Task: estimate the r2SCAN+rVV10 result for the reaction In-O-H* + Zr(NMe2)4 → In-O-Zr(NMe2)3* + HNMe2 (next cycle's ligand exchange; following O-H* + InMe3 → O-InMe2* + CH4 and then O-InMe2* + H2O → O-InMe(OH)* + CH4 and then O-InMe(OH)* + H2O → O-In(OH)2* + CH4; the grafted In is bonded to one O and one OH of the surface) on α-cristobalite SiO$_2$(101) with a single-silanol density of 4.9 nm⁻² (periodic cell with a 1.63 nm² cross section) (remark: the starting surface has a lower form).
Answer: highest occupied level of the slab relative to the vacuum level before the reaction -7.62 eV, E$_{LUMO}$ − E$_{vac}$ of the slab before reaction -2.60 eV and change in the supercell dipole moment along the outward surface normal from the pre-reaction surface to the TS 0.84 e Å